Task: estimate the r2SCAN+rVV10 result for BaYPdTe3 (Cmcm).
Answer: interband ε2 at 3 eV 8.6 and interband ε2 at 5 eV 7.3

Task: estimate the r2SCAN result for Pd5Au6Bi (Immm).
Answer: interband ε2 at 3 eV 10 and interband ε2 at 5 eV 6.1